First-principles data

Compound  Case  Theory  Remark  Log10 of the rate constant of the reaction from the adsorbed state in s⁻¹ (250 °C)
methylated amorphous SiO2 (a model of SiOCH), with 2.8 Si-CH3 and 1.4 OH per nm², carrying the product of O-H* + Ru(dmbd)(CO)3 → O-Ru(CO)3(dmbd·H)*  reaction Ru(CO)3(dmbd·H)* + H2 → RuH(CO)3(dmbd·H)* + H* (with that H on an atom that held the fragment), 1.45 nm² supercell, gas pressure 10 Pa  transition-state theory on ωB97M-V//r2SCAN+rVV10  not checked against measurements; one patch of a glass that a learned potential made; the slab may have a lower form; with estimated vibrations  -1.0